Relaxed structures from a DFT study of interstitial Si in InAl3P4 (P-43m)

They can include metastable forms and reference structures, such as a clean host or a free molecule. Learned potentials proposed many of the starting structures, and made any amorphous part.

A periodic cell (Al36In12P48Si), relaxed in r2SCAN:
97
Lattice="5.5794 11.1589 5.5794 5.5794 5.5794 -11.1589 -5.5794 11.1589 -5.5794" pbc="T T T"
P 1.44 15.257 -12.643
P 4.056 23.799 -12.557
In 5.571 11.171 -11.159
Al 2.768 13.908 -11.199
In -0.023 16.708 -11.204
Al 2.789 19.529 -11.195
In 5.569 5.629 -11.072
P 4.145 15.234 -9.803
P 1.445 18.168 -9.769
P 4.147 20.863 -9.762
P 4.116 9.702 -9.714
P 1.432 12.605 -9.714
P -1.459 15.274 -9.717
P 7.027 23.746 -9.685
Al 2.783 16.641 -8.502
Al 2.792 22.333 -8.495
Al 5.568 8.384 -8.357
Al 2.79 11.161 -8.389
Al -0.008 13.954 -8.368
Al 5.587 13.958 -8.398
Al 5.601 19.531 -8.447
Al 8.353 22.28 -8.364
Al 5.553 25.069 -8.367
Al 0.085 8.287 -8.218
Al -2.815 11.238 -8.192
P 1.236 20.929 -7.422
P 4.177 18.072 -7.224
P 4.1 7.032 -7.052
P 7.039 9.721 -7.053
P 4.117 12.638 -7.078
P 1.47 15.28 -7.073
P 7.013 15.317 -7.052
P 1.48 9.731 -7.013
P 9.696 18.186 -7.016
P 6.999 20.832 -7.027
P 4.073 23.727 -7.038
P -1.448 12.714 -6.946
Al 2.469 19.315 -6.335
In 0.13 16.912 -5.673
Al 2.756 8.354 -5.605
In 0 11.179 -5.567
In 5.573 11.185 -5.619
Al 2.791 13.949 -5.599
Al 8.328 13.995 -5.573
In 5.554 16.737 -5.556
Al 8.357 19.516 -5.571
In 5.545 22.293 -5.58
In 0.005 5.547 -5.524
Al -2.806 8.372 -5.535
Al -2.745 14.061 -5.515
P 2.375 20.306 -4.341
P 4.031 9.748 -4.235
P 7.016 12.645 -4.157
P 1.46 7.027 -4.116
P -1.445 9.71 -4.116
P 1.463 12.64 -4.122
P -4.094 12.681 -4.095
P 4.155 15.224 -4.12
P 9.689 15.278 -4.099
P -1.347 15.433 -4.146
P 7.027 18.18 -4.107
Si 1.554 18.239 -3.932
P 4.327 21.005 -3.751
Al 5.427 8.339 -3.011
Al 0.001 2.773 -2.768
Al 2.774 5.553 -2.795
Al 0.001 8.361 -2.793
Al -2.799 11.158 -2.799
Al 2.784 11.17 -2.795
Al 5.589 13.912 -2.763
Al 0.014 13.993 -2.81
Al 8.353 16.711 -2.775
Al 2.887 16.644 -2.719
Al -0.068 19.56 -2.697
P -1.469 7.013 -1.484
P 4.093 7.053 -1.527
P 1.458 9.703 -1.473
P -1.458 12.635 -1.501
P 1.446 4.126 -1.438
P 4.149 12.573 -1.44
P 1.478 15.249 -1.425
P 7.025 15.267 -1.431
P 4.131 18.167 -1.376
P 1.417 20.894 -1.343
Al 2.795 8.373 -0.019
In 5.656 11.088 0.012
In 0.004 11.178 -0.047
Al 2.816 13.906 -0.001
Al 8.355 13.929 0.017
In 0.017 16.762 -0.046
P 1.464 7.043 1.441
P 4.12 9.701 1.449
P 1.472 12.593 1.436
P 7.047 12.606 1.486
P 4.117 15.247 1.477
Al 2.806 5.612 2.789
Al 2.8 11.158 2.781

A periodic cell (Al18In6P24Si, charge -1, atomic moments summing to 0.3 μB), relaxed in r2SCAN with forces of up to 0.11 eV/Å left:
49
Lattice="-5.5794 -5.5794 5.5794 -5.5794 5.5794 5.5794 -5.5794 0 -11.1589" pbc="T T T"
Al -8.351 -0.047 -8.349
P -6.979 1.355 -6.998
P -9.648 4.074 -6.952
Al -8.361 -2.83 -5.654
In -5.45 -0.171 -5.573
Al -8.262 2.745 -5.554
In -11.118 -0.096 -5.533
P -9.702 -4.115 -4.204
P -7.033 -1.56 -4.174
P -9.655 1.405 -4.155
P -12.601 -1.51 -4.067
Al -11.272 2.719 -2.977
Al -8.341 -0.102 -2.856
Al -11.14 -2.874 -2.763
Al -5.703 -2.851 -2.669
Al -2.848 -0.006 -2.646
P -9.871 4.197 -1.892
P -6.943 1.326 -1.596
P -9.674 -1.525 -1.483
P -12.628 1.417 -1.526
P -7.152 -4.227 -1.392
P -4.226 -1.47 -1.363
Al -8.865 2.368 -0.844
In -10.953 0.167 -0.102
Al -8.412 -2.842 0.032
In -5.635 -0.007 0.106
P -8.809 3.405 1.177
P -1.564 -1.494 1.361
P -12.486 -1.416 1.372
P -9.693 -4.181 1.47
P -7.043 -1.549 1.499
P -4.135 1.415 1.538
Si -9.668 1.395 1.743
P -6.887 4.171 1.811
Al -13.916 0.005 2.628
Al -11.137 -2.811 2.737
Al -5.591 -2.873 2.806
Al -8.311 -0.162 2.937
Al -5.51 2.677 2.982
P -4.133 -1.504 4.088
P -7.061 -4.116 4.206
P -9.731 -1.571 4.207
P -7.029 1.364 4.235
In -11.233 -0.098 5.585
Al -8.476 2.722 5.571
In -5.594 5.532 5.587
Al -8.38 -2.83 5.677
P -9.751 1.349 7.046
Al -8.382 -0.069 8.383

A periodic cell (Al18In6P24Si), relaxed in r2SCAN:
49
Lattice="-5.5794 -5.5794 5.5794 -5.5794 5.5794 5.5794 -5.5794 0 -11.1589" pbc="T T T"
P -7.053 1.462 -7.189
In -5.262 0.206 -5.931
Al -8.306 -2.593 -5.659
Al -8.409 2.668 -5.719
In -11.106 -5.521 -5.527
P -6.921 -1.254 -4.29
P -9.766 -3.76 -4.231
P -9.744 1.421 -4.199
Al -5.537 -2.569 -2.898
Al -8.352 0.009 -2.866
Al -11.321 2.583 -2.858
Al -11.263 -2.606 -2.829
Al -2.708 0.036 -2.784
Al -5.512 2.658 -2.812
Al -8.426 4.493 -2.777
Si -8.899 -4.466 -2.268
P -4.068 -1.372 -1.474
P -9.742 -1.342 -1.474
P -12.791 1.398 -1.462
P -7.028 1.421 -1.468
P -6.946 -3.728 -1.421
P -9.938 3.587 -1.294
Al -8.395 -2.612 0.049
In -5.569 -0.002 0
In -11.228 0.083 -0.004
Al -8.364 2.602 0.099
P -12.475 -1.756 1.252
P -9.587 -4.123 1.447
P -4.15 1.495 1.425
P -7.062 4.138 1.388
P -7.055 -1.344 1.518
P -9.774 1.412 1.552
Al -2.809 0.02 2.694
Al -5.61 -2.741 2.77
Al -5.624 2.813 2.752
Al -8.42 0.012 2.862
P -4.136 -1.389 4.033
P -9.772 -1.463 4.11
P -7.079 1.503 4.102
P -4.186 4.12 4.118
P -7.003 -4.078 4.156
In -5.626 0.001 5.494
In -11.252 0.066 5.472
Al -8.411 -2.753 5.566
Al -8.387 2.826 5.555
P -7.148 -1.337 6.981
P -9.791 1.501 6.971
P -7.023 4.126 7.013
Al -8.53 0.015 8.324

A periodic cell (Al36In12P48Si, charge +2), relaxed in r2SCAN:
97
Lattice="5.5794 11.1589 5.5794 5.5794 5.5794 -11.1589 -5.5794 11.1589 -5.5794" pbc="T T T"
P 1.43 15.25 -12.592
In -0.002 11.168 -11.164
Al 2.794 13.93 -11.155
In -0.004 16.745 -11.156
Al 2.787 19.529 -11.012
P 4.095 9.732 -9.726
P 1.457 12.616 -9.705
P -1.453 15.288 -9.709
P 4.101 15.292 -9.703
P 1.436 18.175 -9.662
P 4.143 20.89 -9.674
Al 0 8.375 -8.374
Al 5.433 8.372 -8.368
Al 2.768 11.165 -8.365
Al 0.009 13.956 -8.394
Al 5.575 13.975 -8.363
Al 5.585 19.53 -8.351
Al 5.569 25.084 -8.372
Al 2.796 16.734 -8.344
Al 2.781 22.324 -8.348
P -1.434 12.601 -7.076
P 4.115 12.63 -7.06
P 4.085 7.021 -7.015
P 1.451 9.708 -7.034
P 7.03 9.708 -7.03
P 1.467 15.258 -7.036
P 7.032 15.296 -7.033
P 4.121 18.201 -7.036
P 1.454 20.867 -7.025
P 7.033 20.869 -7.033
P 4.113 23.78 -7.032
Al -2.787 13.952 -5.727
In 0.073 16.815 -5.657
Al 2.787 2.796 -5.58
In -0.003 5.588 -5.583
Al 2.767 8.377 -5.572
In 0.003 11.166 -5.585
Al 2.817 13.957 -5.58
Al 8.358 13.972 -5.571
In 5.58 16.754 -5.578
Al 2.797 19.537 -5.581
Al 8.349 19.529 -5.583
In 5.507 11.234 -5.509
P -1.432 9.671 -4.151
P 1.455 7.038 -4.124
P 4.126 9.678 -4.116
P -4.123 12.609 -4.125
P 1.498 12.595 -4.144
P 7.047 12.628 -4.113
P -1.448 15.289 -4.132
P 4.135 15.288 -4.128
P 9.697 15.286 -4.103
P 1.468 18.207 -4.114
P 7.035 18.201 -4.12
P 4.132 20.863 -4.134
Al 2.795 5.586 -2.813
Al 0.006 8.35 -2.786
Al 5.579 8.377 -2.763
Al -2.791 11.006 -2.792
Al 2.817 11.153 -2.784
Al 0.149 13.95 -2.793
Si -2.789 13.955 -2.794
Al 5.579 13.957 -2.784
Al 2.813 16.745 -2.8
Al 8.34 16.733 -2.787
Al 0.011 19.552 -2.802
Al 2.793 22.312 -2.82
P 1.435 4.153 -1.487
P -1.462 7.036 -1.463
P 4.099 7.051 -1.466
P 1.458 9.711 -1.477
P -1.458 12.608 -1.459
P 4.124 12.621 -1.46
P 4.129 18.201 -1.468
P 1.479 20.865 -1.463
P 1.488 15.31 -1.438
P 7.026 15.282 -1.449
P -1.436 18.24 -1.438
In -0.004 5.593 -0.005
Al 2.797 8.395 -0.004
In 5.583 11.174 -0.001
Al 2.81 13.95 0.004
In 0.001 16.749 -0.001
Al 2.788 19.505 -0.01
In 0.066 11.104 0.064
P 1.436 7.076 1.435
P 4.128 9.717 1.451
P 1.466 12.637 1.464
P 7.04 12.622 1.454
P 4.127 15.29 1.451
P 1.458 18.193 1.458
Al 2.791 5.726 2.79
Al 2.791 11.16 2.79
Al 5.576 13.95 2.768
Al 2.788 16.73 2.787
P 4.115 12.64 4.114
In 5.511 11.093 5.509

A periodic cell (Al36In12P48Si, charge +4), relaxed in r2SCAN:
97
Lattice="5.5794 11.1589 5.5794 5.5794 5.5794 -11.1589 -5.5794 11.1589 -5.5794" pbc="T T T"
P 1.422 18.219 -15.251
Al 2.795 16.736 -13.898
P 4.083 12.634 -12.639
P 1.444 15.265 -12.625
P 4.102 23.752 -12.625
Al 2.809 19.492 -11.152
Al 2.802 13.967 -11.142
In 0.104 16.627 -11.029
P 4.215 9.664 -9.656
P 1.448 12.621 -9.711
P 7.039 12.63 -9.676
P -1.484 15.263 -9.694
P 4.125 15.302 -9.7
P 1.455 18.22 -9.68
P 4.112 20.863 -9.72
P 7.027 23.762 -9.705
Al 2.732 8.375 -8.367
Si 5.706 8.371 -8.363
Al 5.585 13.984 -8.374
Al 2.79 16.737 -8.357
Al 5.579 19.529 -8.397
Al 2.787 22.294 -8.366
Al 5.577 25.065 -8.368
Al 2.804 11.312 -8.318
Al 0.005 13.961 -8.341
Al 0.002 19.528 -8.322
P 4.218 7.08 -7.079
P 7.001 9.676 -7.053
P 1.433 9.727 -7.009
P -1.498 12.629 -7.049
P 4.155 12.666 -6.998
P 1.453 15.296 -7.021
P 7.062 15.288 -7.034
P 4.103 18.241 -7.045
P 1.449 20.871 -7.023
P 7.024 20.884 -7.039
P 4.112 23.766 -7.044
In 5.452 16.638 -5.697
Al 8.373 19.489 -5.73
In 5.577 11.177 -5.561
Al 8.363 13.913 -5.593
Al -2.786 13.997 -5.571
Al 2.78 13.981 -5.558
In 11.14 16.737 -5.592
In 0.001 16.759 -5.57
Al 2.751 19.532 -5.569
In 5.566 22.33 -5.588
Al 2.788 25.079 -5.584
In -0.118 11.288 -5.457
Al 2.806 8.417 -5.424
P 9.734 15.239 -4.159
P 1.451 7.02 -4.12
P -1.486 9.693 -4.114
P 4.16 9.738 -4.079
P 1.488 12.622 -4.102
P 7.051 12.604 -4.12
P -1.441 15.279 -4.124
P 4.123 15.288 -4.086
P 1.447 18.204 -4.106
P 7.013 18.181 -4.137
P 4.093 20.895 -4.145
Al 2.8 5.583 -2.772
Al 0.008 8.391 -2.781
Al 5.589 13.93 -2.792
Al 0.009 13.957 -2.777
Al 8.383 16.587 -2.836
Al -2.775 16.728 -2.823
Al 2.755 16.738 -2.783
Al -0.023 19.525 -2.786
Al 5.407 19.534 -2.787
Al 2.748 22.316 -2.789
Al 2.795 11.168 -2.745
P 1.442 4.111 -1.463
P -1.45 12.617 -1.46
P 4.112 7.036 -1.448
P 1.452 9.706 -1.446
P 4.13 12.632 -1.45
P 1.451 15.281 -1.449
P 7.037 15.281 -1.44
P 4.086 18.181 -1.431
P 1.438 20.867 -1.445
In 0.099 5.718 -0.116
Al 2.797 8.382 0.001
In 0.009 11.17 0.006
In 5.568 11.162 0.001
Al 2.789 13.954 -0.005
In -0.009 16.734 -0.009
In 5.569 16.737 -0.004
Al 2.751 19.529 0.006
P 7.03 12.617 1.45
P 4.125 15.287 1.444
P 4.124 9.701 1.452
P 1.462 12.625 1.453
Al 2.783 11.152 2.752
Al 5.579 13.956 2.751
Al 2.787 16.73 2.76
P 4.146 12.594 4.077

A periodic cell (Al36In12P48Si, charge -2), relaxed in r2SCAN:
97
Lattice="5.5794 11.1589 5.5794 5.5794 5.5794 -11.1589 -5.5794 11.1589 -5.5794" pbc="T T T"
P 1.387 18.146 -14.782
Al -0.021 14.022 -13.995
Al 2.816 16.639 -13.773
P 1.448 15.196 -12.523
P 4.164 18.171 -12.523
P 4.127 23.843 -12.535
Al 2.86 13.879 -11.183
In -0.004 16.781 -11.218
Al 2.79 8.37 -11.143
In 5.609 16.721 -11.086
Al 2.806 19.523 -11.119
P 1.557 12.566 -9.777
P -1.447 15.318 -9.767
P 4.131 9.702 -9.673
P 7.043 12.607 -9.677
P 4.136 15.234 -9.69
P 1.451 18.181 -9.699
P 4.143 20.869 -9.684
P 7.043 23.795 -9.679
Al 0.108 13.968 -8.574
Al 2.866 5.573 -8.422
Al 2.781 16.695 -8.388
Al 5.61 19.524 -8.371
Al 2.803 22.327 -8.355
Al 0.036 8.431 -8.344
Al 2.748 11.118 -8.323
Al 5.587 13.93 -8.33
Al 8.381 16.719 -8.336
Al 5.494 8.441 -8.19
Al 8.336 11.242 -8.216
P -1.271 12.439 -7.579
P 1.43 15.248 -7.053
P 4.135 18.146 -7.095
P 1.454 20.841 -7.059
P 4.14 23.8 -7.061
P 4.022 7.082 -6.975
P 4.111 12.605 -7.022
P 7.053 15.267 -7.003
P 9.647 18.222 -7.044
P 7.057 20.867 -7.043
P 7.017 9.755 -6.925
P 1.303 9.873 -6.946
Al -3.162 13.501 -6.7
In -5.044 11.667 -5.903
In 0.012 5.605 -5.611
Al 2.686 8.495 -5.633
Al 2.793 13.95 -5.575
In -0.083 16.648 -5.585
In 5.608 16.767 -5.571
Al 2.778 19.438 -5.649
In 5.583 22.325 -5.608
In 5.579 11.233 -5.492
Al 8.476 14.081 -5.475
In -0.407 11.566 -5.365
Si -2.314 13.46 -4.525
P 4.147 20.744 -4.266
P 1.448 7.117 -4.19
P 9.9 15.487 -4.225
P 1.421 18.135 -4.169
P -1.494 9.675 -4.09
P 4.109 9.707 -4.121
P 1.49 12.652 -4.088
P 7.088 12.68 -4.09
P 4.136 15.297 -4.135
P 7.049 18.215 -4.095
P -1.393 15.388 -3.811
Al 2.777 22.163 -2.971
Al 2.795 5.664 -2.918
Al 0.01 8.371 -2.807
Al 5.567 8.358 -2.8
Al 2.783 11.151 -2.789
Al 5.595 13.976 -2.777
Al 2.798 16.745 -2.794
Al 0.004 19.491 -2.796
Al 0.057 13.938 -2.679
P 1.341 4.303 -1.734
P -1.397 7.002 -1.481
P 4.109 7.02 -1.466
P 4.117 12.623 -1.476
P 7.063 15.316 -1.478
P 4.135 18.218 -1.487
P 1.486 20.785 -1.512
P 1.452 9.7 -1.439
P 1.503 15.307 -1.405
In 0.034 5.536 0.022
Al 2.79 8.356 0.006
In 5.565 11.145 -0.039
Al 8.364 13.947 -0.03
Al 2.808 13.953 0.001
In 0.021 16.76 0.021
Al 2.792 19.512 -0.009
P 7.018 12.597 1.401
P 4.118 15.302 1.396
P 4.13 9.69 1.453
P 1.503 12.611 1.472
Al 5.524 13.936 2.732
Al 2.806 16.733 2.771

A periodic cell (Al36In12P48Si, charge -1, atomic moments summing to 0.3 μB), relaxed in r2SCAN:
97
Lattice="5.5794 11.1589 5.5794 5.5794 5.5794 -11.1589 -5.5794 11.1589 -5.5794" pbc="T T T"
Al 3.126 15.624 -13.538
Si 2.301 17.793 -13.39
P 1.255 14.764 -12.444
In 0.348 16.938 -11.499
Al 2.802 8.402 -11.161
In 0.003 11.185 -11.161
Al -2.736 14.034 -11.112
Al 2.756 19.712 -11.07
Al 2.81 13.793 -11.047
P -1.302 15.408 -9.826
P 6.959 18.175 -9.774
P 4.083 9.791 -9.718
P 4.09 15.304 -9.708
P 1.485 18.261 -9.668
P 1.426 12.555 -9.597
P 4.122 20.973 -9.623
Al 2.794 5.599 -8.366
Al 0.026 8.401 -8.376
Al 5.529 8.499 -8.367
Al -2.777 11.189 -8.361
Al 8.361 11.223 -8.371
Al -0.012 14.024 -8.415
Al 5.575 14.002 -8.38
Al 2.783 16.768 -8.361
Al 5.577 19.547 -8.39
Al 5.467 24.929 -8.412
Al 2.762 11.148 -8.31
Al 2.718 22.335 -8.318
P 4.105 7.091 -7.079
P -1.442 12.667 -7.052
P 4.108 12.664 -7.061
P 1.447 9.708 -6.985
P 7.006 9.816 -7.023
P 1.444 15.326 -7.035
P 7.041 15.319 -7.039
P 4.123 18.229 -7.04
P 1.408 20.86 -7.018
P 7.032 20.872 -7.041
P 4.021 23.734 -6.992
Al -2.741 14.072 -5.652
In 0.013 5.591 -5.584
Al 2.801 8.368 -5.571
In -0.025 11.203 -5.566
In 5.558 11.255 -5.571
Al 2.778 13.975 -5.604
Al 8.376 13.993 -5.574
In 0.014 16.835 -5.616
In 5.582 16.777 -5.589
Al 2.797 19.564 -5.579
In -5.514 11.194 -5.514
P -1.313 9.45 -4.296
P -4.159 12.906 -4.197
P 4.131 15.292 -4.158
P -1.439 15.393 -4.162
P 1.53 6.988 -4.136
P 4.127 9.745 -4.141
P 1.45 12.652 -4.129
P 7.037 12.668 -4.108
P 9.73 15.299 -4.108
P 1.467 18.245 -4.12
P 7.053 18.218 -4.133
P 4.129 20.886 -4.117
Al 2.888 5.549 -2.866
Al 0.089 14.13 -2.859
Al 0.013 2.806 -2.781
Al 0.085 8.289 -2.805
Al 5.551 8.386 -2.794
Al 2.791 11.184 -2.801
Al 5.58 13.988 -2.782
Al 2.832 16.768 -2.839
Al 0 19.574 -2.787
P 1.485 4.185 -1.517
P -1.43 7.018 -1.464
P 4.089 7.077 -1.478
P 1.456 9.73 -1.49
P 4.116 12.645 -1.467
P 7.051 15.299 -1.455
P 1.526 15.363 -1.469
P -1.457 18.241 -1.459
P 4.163 18.177 -1.521
P -1.362 13.079 -1.386
P 1.467 20.89 -1.444
In -0.184 11.15 -0.186
Al 2.784 19.441 -0.085
In 0.037 5.583 -0.009
Al 2.784 8.421 -0.009
In 5.586 11.214 0.005
Al 2.77 13.953 0.001
In -0.019 16.736 -0.031
P 1.451 7.089 1.445
P 4.129 15.279 1.447
P 1.458 18.159 1.418
P 4.124 9.75 1.454
P 7.062 12.657 1.464
Al 2.767 11.21 2.767
Al 2.799 16.729 2.785
P 4.142 12.626 4.141

A periodic cell (Al36In12P48Si, charge +1, atomic moments summing to 0.4 μB), relaxed in r2SCAN:
97
Lattice="5.5794 11.1589 5.5794 5.5794 5.5794 -11.1589 -5.5794 11.1589 -5.5794" pbc="T T T"
In 0.035 16.737 -16.692
Al 2.703 15.564 -13.858
Si 2.438 17.833 -13.582
P 4.121 23.803 -12.614
P 1.195 14.786 -12.363
In 0.051 16.752 -11.214
Al 2.784 8.367 -11.149
In 5.596 11.147 -11.135
Al 2.767 19.669 -11.082
Al 2.807 13.75 -11.014
P 4.058 9.761 -9.703
P -1.42 15.286 -9.722
P 4.098 15.284 -9.733
P 1.472 18.204 -9.724
P 7.009 18.196 -9.719
P 7.026 23.736 -9.707
P 1.413 12.525 -9.594
P 4.125 20.93 -9.64
Al 0.013 8.371 -8.372
Al -0.006 13.957 -8.356
Al 5.578 13.971 -8.38
Al 2.782 16.741 -8.374
Al 8.363 16.746 -8.367
Al 5.568 19.531 -8.364
Al 8.363 22.281 -8.365
Al 5.427 24.902 -8.386
Al 5.508 8.503 -8.35
Al 2.753 11.127 -8.289
Al 2.707 22.294 -8.337
P 4.14 7.043 -7.064
P 4.107 12.642 -7.057
P 1.426 9.681 -6.973
P 7.019 9.777 -7.021
P -1.477 12.627 -7.031
P 1.443 15.304 -7.036
P 7.03 15.295 -7.034
P 4.112 18.198 -7.042
P 9.714 18.189 -7.008
P 1.408 20.827 -7.028
P 7.026 20.85 -7.025
P 4.006 23.685 -6.984
Al -2.73 14.104 -5.676
Al 2.808 8.356 -5.577
In -0.03 11.198 -5.553
In 5.559 11.228 -5.567
Al 2.784 13.959 -5.6
Al 8.367 13.967 -5.577
In 0.02 16.82 -5.609
In 5.575 16.752 -5.583
Al 2.787 19.533 -5.581
In 5.565 22.3 -5.567
Al 2.773 2.796 -5.549
P -1.324 9.419 -4.262
P -4.195 12.948 -4.254
P 1.516 6.977 -4.153
P -1.431 15.371 -4.153
P 4.126 9.719 -4.141
P 1.457 12.632 -4.122
P 7.037 12.641 -4.11
P 4.127 15.272 -4.15
P 9.722 15.275 -4.097
P 1.466 18.224 -4.112
P 7.043 18.19 -4.118
P 4.118 20.849 -4.112
Al 0.109 14.115 -2.86
Al 2.831 5.565 -2.82
Al 0.094 8.238 -2.778
Al 5.559 8.361 -2.811
Al 2.79 11.16 -2.798
Al 5.572 13.957 -2.788
Al 2.821 16.744 -2.837
Al 8.364 16.731 -2.781
Al -0.002 19.551 -2.786
Al 2.788 22.311 -2.789
P 1.442 4.178 -1.511
P -1.452 7.001 -1.453
P 4.096 7.062 -1.479
P 1.431 9.712 -1.478
P 4.113 12.619 -1.465
P 7.037 15.273 -1.451
P 4.159 18.146 -1.513
P -1.316 12.974 -1.383
P 1.519 15.348 -1.45
P 1.469 20.863 -1.431
Al 2.773 19.394 -0.092
Al 2.781 8.393 -0.005
In -0.044 11.171 -0.044
In 5.57 11.167 -0.002
Al 2.788 13.945 -0.004
In -0.024 16.73 -0.024
In 5.579 16.716 -0.001
P 1.453 7.061 1.451
P 4.116 9.717 1.456
P 7.026 12.607 1.472
P 4.122 15.265 1.458
Al 2.79 5.624 2.789
Al 5.576 13.938 2.796

A periodic cell (Al36In12P48Si, charge +3, atomic moments summing to 0.4 μB), relaxed in r2SCAN:
97
Lattice="5.5794 11.1589 5.5794 5.5794 5.5794 -11.1589 -5.5794 11.1589 -5.5794" pbc="T T T"
P 1.492 15.327 -12.652
In -0.074 16.817 -11.087
Al 2.753 19.527 -11.148
Al 2.802 13.932 -11.019
P 4.11 9.67 -9.697
P 1.441 12.581 -9.676
P -1.447 15.248 -9.71
P 4.144 15.287 -9.677
P 1.472 18.183 -9.682
P 4.118 20.823 -9.687
Al 0.006 13.945 -8.354
Al 0.001 19.521 -8.358
Al 5.572 19.474 -8.365
Al 2.768 22.289 -8.371
Al 5.439 25.093 -8.382
Al 5.577 8.372 -8.329
Al 2.795 11.134 -8.344
Al 5.583 13.928 -8.341
Al 2.787 16.719 -8.339
P 4.103 7.031 -7.056
P -1.478 12.611 -7.055
P 1.45 9.668 -7.028
P 7.033 9.705 -7.027
P 4.116 12.598 -7.034
P 1.453 15.264 -7.024
P 7.035 15.265 -7.03
P 4.113 18.176 -7.026
P 1.453 20.845 -7.029
P 7.009 20.808 -7.008
P 4.095 23.747 -7.021
In 0.073 11.239 -5.655
Al 2.804 8.365 -5.573
In 5.574 11.161 -5.568
Al 2.801 13.942 -5.578
Al 8.344 13.927 -5.576
Al -2.75 13.951 -5.581
In 0.012 16.74 -5.585
In 5.577 16.721 -5.581
Al 2.787 19.514 -5.579
Al 8.368 19.479 -5.572
In 5.572 22.305 -5.578
P 1.482 7.002 -4.138
P -1.493 9.749 -4.089
P 4.136 9.685 -4.127
P -4.099 12.601 -4.099
P 1.478 12.603 -4.108
P 7.037 12.599 -4.113
P -1.447 15.285 -4.127
P 4.131 15.267 -4.127
P 9.675 15.293 -4.142
P 1.466 18.178 -4.122
P 7.028 18.176 -4.121
P 4.126 20.849 -4.132
Al 2.815 5.554 -2.784
Al -2.791 8.283 -2.794
Al 0.141 8.353 -2.776
Al 2.82 11.14 -2.793
Si -2.788 11.284 -2.787
Al 0.011 13.947 -2.827
Al 5.579 13.935 -2.792
Al -2.786 16.724 -2.786
Al 2.788 16.709 -2.811
Al 8.339 16.725 -2.785
Al 0.002 19.506 -2.814
Al 5.58 19.518 -2.81
Al 2.793 22.304 -2.82
P 1.463 4.09 -1.469
P 4.125 7.019 -1.463
P -1.48 12.606 -1.481
P 4.133 12.597 -1.466
P 1.473 15.243 -1.462
P 7.027 15.269 -1.453
P -1.462 18.205 -1.462
P 4.137 18.168 -1.483
P 1.437 20.873 -1.483
P -1.438 6.984 -1.437
P 1.483 9.707 -1.435
In -0.098 16.614 -0.099
Al 2.775 19.514 -0.14
Al 2.818 8.348 0.004
In 0 11.14 -0.001
In 5.578 11.141 -0.003
Al 2.793 13.894 -0.007
Al 8.348 13.939 0.001
In 5.58 16.725 -0.007
In -0.001 22.3 0.001
In 0.096 5.467 0.097
P 7.037 12.596 1.449
P 4.15 15.229 1.43
P 1.433 18.145 1.434
P 1.466 7.044 1.466
P 4.129 9.686 1.455
P 1.455 12.59 1.455
Al 2.791 11.123 2.791
Al 5.587 13.9 2.79
Al 2.786 16.546 2.788
P 4.125 12.594 4.126

A periodic cell (Al18In6P24Si, charge +2), relaxed in r2SCAN with forces of up to 0.11 eV/Å left:
49
Lattice="-5.5794 -5.5794 5.5794 -5.5794 5.5794 5.5794 -5.5794 0 -11.1589" pbc="T T T"
P -7.079 1.486 -7.062
P -9.709 -1.452 -7.024
P -9.7 4.113 -7.028
Al -8.404 -2.808 -5.585
In -11.16 -0.001 -5.572
In -5.798 -0.026 -5.569
Al -8.399 2.778 -5.57
In -11.154 5.541 -5.567
P -9.732 -4.122 -4.129
P -12.607 -1.455 -4.114
P -7.096 -1.524 -4.065
P -9.704 1.448 -4.106
P -12.609 4.118 -4.102
Al -11.167 -2.792 -2.789
Al -13.931 -0.022 -2.768
Al -8.403 -0.015 -2.776
Al -11.212 2.73 -2.811
Al -5.635 2.807 -2.753
Al -2.766 -0.013 -2.667
P -7.028 1.402 -1.457
P -7.035 -4.142 -1.417
P -9.734 -1.453 -1.448
P -4.109 -1.479 -1.418
P -12.63 1.447 -1.431
P -9.713 4.121 -1.413
Al -8.369 -2.678 0.018
In -11.185 -0.008 0.005
In -5.553 -0.006 0.023
Al -8.371 2.653 0.019
Si -8.386 5.553 0.03
P -9.705 -4.154 1.447
P -7.011 4.125 1.435
P -12.628 -1.475 1.454
P -7.004 -1.452 1.48
P -9.716 1.399 1.487
P -4.109 1.447 1.462
Al -13.958 0.01 2.703
Al -5.569 -2.795 2.815
Al -8.34 -0.016 2.805
Al -2.803 -0.019 2.794
Al -5.526 2.732 2.84
Al -11.109 2.811 2.784
P -9.651 -1.53 4.091
P -7.041 1.452 4.134
P -7.006 -4.123 4.156
Al -8.338 -2.811 5.613
In -10.95 -0.006 5.578
Al -8.337 2.779 5.61
P -9.66 1.478 7.092

A periodic cell (Al18In6P24Si, charge +2), relaxed in r2SCAN with forces of up to 0.17 eV/Å left:
49
Lattice="-5.5794 -5.5794 5.5794 -5.5794 5.5794 5.5794 -5.5794 0 -11.1589" pbc="T T T"
P -9.72 -1.497 -7.012
P -7.122 1.353 -6.955
P -9.702 4.112 -7.03
Al -8.266 -2.921 -5.72
In -5.559 -0.034 -5.566
Al -8.392 2.785 -5.56
P -9.708 -4.12 -4.124
P -12.577 -1.489 -4.14
Si -9.704 -1.505 -4.097
P -7.069 -1.493 -4.115
P -9.713 1.394 -4.129
Al -2.804 -0.006 -2.801
Al -11.153 2.785 -2.815
Al -11.309 -2.935 -2.672
Al -8.255 0.117 -2.681
P -7.024 -4.154 -1.454
P -9.692 -1.501 -1.491
P -4.152 -1.447 -1.476
P -12.554 1.364 -1.538
P -9.712 4.106 -1.473
P -6.97 1.525 -1.388
Al -8.333 -2.839 0.002
In -11.16 -0.038 -0.003
In -5.564 -0.012 0.023
In -0.035 -0.01 -0.039
Al -8.374 2.818 0.019
P -9.717 -4.127 1.449
P -7.036 -1.464 1.449
P -9.721 1.445 1.42
P -7.039 4.152 1.446
P -12.619 -1.475 1.452
P -4.119 1.449 1.474
Al -11.126 -2.765 2.793
Al -5.605 -2.833 2.781
Al -13.927 -0.016 2.809
Al -8.393 -0.011 2.752
Al -2.817 -0.044 2.782
Al -11.157 2.742 2.81
Al -5.58 2.821 2.754
P -7.121 1.537 4.033
P -7.056 -4.144 4.109
P -9.676 -1.449 4.132
In -5.723 0.113 5.424
Al -8.369 -2.828 5.563
In -11.146 -0.011 5.574
Al -8.409 2.816 5.572
P -9.698 1.447 7.028
P -7.036 4.116 7.027
Al -8.384 -0.037 8.338
